Calculated properties

Ni<sub>2</sub>Ge (dinickel germanide) (P6<sub>3</sub>/mmc), at 5 GPa / LDA / computed bandgap energy: 0.0 eV
CdZnSe2 (P-4m2) / LDA / enthalpy of formation: -0.6 eV/atom